crystal  symmetry  method  remark  formation energy per atom [eV per atom]  observed
β-PbO2  P42/mnm  AM05  doubtful: it includes the strain energy of another functional's geometry  -0.72  formation enthalpy -277.4 kJ/mol (tetragonal, 298 K)